Computed values

When gahnite (zinc aluminate) is calculated with HSE06 with spin-orbit coupling where it matters, at 300 K, the conduction-band DOS effective mass from HSE06 is 0.37 m_e.

We ran HSE06 with spin-orbit coupling where it matters, at 300 K on Cl2 O3 Si2 in R-3 (carriers: electrons) and found that its conduction-band DOS effective mass from HSE06 is 0.51 m_e.